DFT results

formula; symmetry; functional; mean imaginary dielectric constant ε₂ due to interband transitions at wavelengths of 800 to 2500 nm
tetragonal La₂YRh₂; P4/mbm; r2SCAN; 40
tetragonal CaSc₂In₉; P4/mmm; r2SCAN; 50
trigonal CaLaN; P3m1; r2SCAN+rVV10; 24
tetragonal Sc₃MgZn₄; I4/mmm; r2SCAN; 35
monoclinic Y₆As₅Te; C2/m; r2SCAN+rVV10; 0.32
Sc2NbNi9; P4/mmm; r2SCAN; 27
orthorhombic Ti₃InC; Cmcm; r2SCAN; 22
monoclinic La₄IrTe₂Se; P2/m; r2SCAN+rVV10; 11
LaNi6Sn6; Immm; r2SCAN; 35
Ti2VFe3; P4/mmm; r2SCAN; 30
tetragonal Hf₁₀NbAlSb₄; I422; r2SCAN; 36
tetragonal YRuRh₂B; P4/mmm; r2SCAN; 25
LaGaSi; P3m1; r2SCAN; 34
tetragonal BaTaP; P4/nmm; r2SCAN+rVV10; 17
Sr4TlSn3; Pmm2; r2SCAN; 8.4
La2Co; R-3m; r2SCAN; 30
rhombohedral Ti₂GeN; R-3m; r2SCAN; 38
triclinic La₂Ru₂In₃; P-1; r2SCAN; 27
La2Rh3IrGe4; P-4m2; r2SCAN; 24
tetragonal SrIr₂Sn₂; I4/mmm; r2SCAN; 22
tetragonal Hf₂Pd₃Cu; P4mm; r2SCAN; 22
LaScZn2Al2; P-3m1; r2SCAN; 22
monoclinic Rh₄InSb₃; Pm; r2SCAN; 23
monoclinic Sc₂W₂C₃; C2/m; r2SCAN; 33
hexagonal Ca₃AgGa₃Si₂; P-62m; r2SCAN; 25
orthorhombic Pd₅In₂Ga; Pbam; r2SCAN; 53
ZrPd3Au3; P63/m; r2SCAN; 48
orthorhombic ScZr₂Ru; Immm; r2SCAN; 33
Ti2TaB; Cmcm; r2SCAN; 38
SnTe2Se; Cmcm; r2SCAN+rVV10; 35
tetragonal Pd₃Au₁₂In; P4/mmm; r2SCAN; 29
monoclinic Ca₂PdBi₂; C2/m; r2SCAN+rVV10; 21